## Cl-covered Ge(001)-2×1, neutral Ga atom on Ge's site, 1.28 nm² cell
r2SCAN+rVV10 results
d_avg of the Ga–host bonds with Ga in atomic layer 6: 2.43 angstrom
mean length of the Ga atom's bonds to the host (in the ninth atomic layer): 2.43 Å
mean length of the Ga atom's bonds to the host (in the top atomic layer, without that site's Cl): 2.43 Å